{"compound": "gaseous Te(NMe2)2", "system": "name: bis(dimethylamido)tellurium", "method": "G0W0@ωB97X-D3(BJ)//ωB97X-D3(BJ)", "binding energy of occupied level 1 (counted from the highest, with levels of like energy grouped) [eV]": 7.9}
{"compound": "gaseous WF2Cl3", "system": "name: trichlorodifluorotungsten", "method": "G0W0@ωB97X-D3(BJ)//ωB97X-D3(BJ)", "remark": "not checked against measurements", "binding energy of occupied level 1 (counted from the highest, with levels of like energy grouped) [eV]": 9.2, "binding energy of occupied level 2 (counted from the highest, with levels of like energy grouped) [eV]": 11.6, "binding energy of occupied level 3 (counted from the highest, with levels of like energy grouped) [eV]": 12.0, "binding energy of occupied level 4 (counted from the highest, with levels of like energy grouped) [eV]": 12.2, "binding energy of occupied level 5 (counted from the highest, with levels of like energy grouped) [eV]": 12.4, "binding energy of occupied level 6 (counted from the highest, with levels of like energy grouped) [eV]": 12.6}
{"compound": "gaseous ZrCpF", "system": "name: (cyclopentadienyl)fluorozirconium", "method": "G0W0@ωB97X-D3(BJ)//ωB97X-D3(BJ)", "remark": "not checked against measurements", "binding energy of occupied level 1 (counted from the highest, with levels of like energy grouped) [eV]": 6.2, "binding energy of occupied level 2 (counted from the highest, with levels of like energy grouped) [eV]": 6.7, "binding energy of occupied level 3 (counted from the highest, with levels of like energy grouped) [eV]": 9.5, "binding energy of occupied level 4 (counted from the highest, with levels of like energy grouped) [eV]": 13.3, "binding energy of occupied level 5 (counted from the highest, with levels of like energy grouped) [eV]": 13.4, "binding energy of occupied level 6 (counted from the highest, with levels of like energy grouped) [eV]": 13.5}
{"compound": "gaseous MoH2Cl4", "system": "name: tetrachlorodihydridomolybdenum", "method": "G0W0@ωB97X-D3(BJ)//ωB97X-D3(BJ)", "remark": "not checked against measurements", "binding energy of occupied level 1 (counted from the highest, with levels of like energy grouped) [eV]": 10.4, "binding energy of occupied level 2 (counted from the highest, with levels of like energy grouped) [eV]": 11.3, "binding energy of occupied level 3 (counted from the highest, with levels of like energy grouped) [eV]": 11.6, "binding energy of occupied level 4 (counted from the highest, with levels of like energy grouped) [eV]": 12.5, "binding energy of occupied level 5 (counted from the highest, with levels of like energy grouped) [eV]": 13.1, "binding energy of occupied level 6 (counted from the highest, with levels of like energy grouped) [eV]": 13.5}